Simulation summary

Within DD-RSH-CAM, a substitutional erbium impurity at the aluminum site (Er_Al) in Ga3AlP4 (gallium aluminum phosphide) [No. 215] (an ordered alloy) is found to have a distance from the Er atom to its nearest neighbour, P (charge 0) of 2.62 Å and a displacement of the Er atom from the lattice site (charge 0) of 0.03 Å.